First-principles data

InBiNa2Br6 in R3
functional: r²SCAN+rVV10
quadrupole coupling size (In): 26.3 MHz
highest NQR line (In): 4.39 MHz

Al2InRbCl8 in R-3
functional: r²SCAN+rVV10
quadrupole coupling size (In): 8.73 MHz
highest NQR line (In): 1.45 MHz
field gradient Vzz (Al): -0.20 ×10²¹ V/m²
field gradient's asymmetry (Al): 0.00
quadrupole coupling size (Al): 0.722 MHz
highest NQR line (Al): 0.216 MHz

Sn2In2SrBa in P6_3/mmc
functional: DFT (r2SCAN)
quadrupole coupling size (Sr): 12.7 MHz
highest NQR line (Sr): 2.11 MHz
field gradient Vzz (In): 5.04 ×10²¹ V/m²
field gradient's asymmetry (In): 0.00
quadrupole coupling size (In): 94.1 MHz
highest NQR line (In): 15.7 MHz

Pd8Ti2As in Immm
functional: DFT (r2SCAN)
quadrupole coupling size (As): 70.1 MHz
highest NQR line (As): 37.9 MHz

Cr2CaK3Cl9 in P-3m1
functional: r²SCAN+U+rVV10
quadrupole coupling size (Cr): 0.248 MHz
highest NQR line (Cr): 0.124 MHz

VAlInF6 in P312
functional: r²SCAN+U
quadrupole coupling size (Al): 1.09 MHz
highest NQR line (Al): 0.327 MHz
field gradient Vzz (V): 1.61 ×10²¹ V/m²
field gradient's asymmetry (V): 0.00
quadrupole coupling size (V): 2.03 MHz
highest NQR line (V): 0.434 MHz

MnAc2NaO6 in P2_1/c
functional: r²SCAN+U
quadrupole coupling size (Mn): 9.73 MHz
highest NQR line (Mn): 2.66 MHz
field gradient Vzz (Ac): 12.5 ×10²¹ V/m²
field gradient's asymmetry (Ac): 0.62

TiSrTeO6 in P-31c
functional: DFT (r2SCAN)
quadrupole coupling size (O): 5.60 MHz
highest NQR line (O): 1.67 MHz

Rb2KZn2F7 in I4/mmm
functional: DFT (r2SCAN)
quadrupole coupling size (K): 0.188 MHz
highest NQR line (K): 0.094 MHz
field gradient Vzz (Zn): -1.69 ×10²¹ V/m²
field gradient's asymmetry (Zn): 0.00
quadrupole coupling size (Zn): 4.99 MHz
highest NQR line (Zn): 1.50 MHz

VSrKO4 in P2_12_12_1
functional: DFT (r2SCAN)
quadrupole coupling size (Sr): 36.7 MHz
highest NQR line (Sr): 5.76 MHz
field gradient Vzz (V): -1.90 ×10²¹ V/m²
field gradient's asymmetry (V): 0.93
quadrupole coupling size (V): 2.39 MHz
highest NQR line (V): 0.465 MHz

PdNiNa2F8 in Cmmm
functional: r²SCAN+U
quadrupole coupling size (Ni): 57.9 MHz
highest NQR line (Ni): 29.0 MHz

K2VO2F3 in Pnma
functional: DFT (r2SCAN)
quadrupole coupling size (O): 2.51 MHz
highest NQR line (O): 0.682 MHz

AlPd4MgSc2 in P4/mmm
functional: DFT (r2SCAN)
quadrupole coupling size (Pd): 35.3 MHz
highest NQR line (Pd): 9.75 MHz
field gradient Vzz (Al): 0.11 ×10²¹ V/m²
field gradient's asymmetry (Al): 0.00
quadrupole coupling size (Al): 0.395 MHz
highest NQR line (Al): 0.118 MHz

Zr2NbZn6 in P6/mmm
functional: DFT (r2SCAN)
quadrupole coupling size (Nb): 115 MHz
highest NQR line (Nb): 19.1 MHz
field gradient Vzz (Zn): 4.90 ×10²¹ V/m²
field gradient's asymmetry (Zn): 0.10
quadrupole coupling size (Zn): 14.4 MHz
highest NQR line (Zn): 4.33 MHz

Sn3PdRh4La2 in P-4m2
functional: DFT (r2SCAN)
quadrupole coupling size (Pd): 49.5 MHz
highest NQR line (Pd): 14.9 MHz

BiYb2BaNa3Sb2 in Amm2
functional: r²SCAN+rVV10
quadrupole coupling size (Bi): 225 MHz
highest NQR line (Bi): 37.4 MHz
field gradient Vzz (Sb): -3.08 ×10²¹ V/m²
field gradient's asymmetry (Sb): 0.17
quadrupole coupling size (Sb): 40.5 MHz
highest NQR line (Sb): 12.1 MHz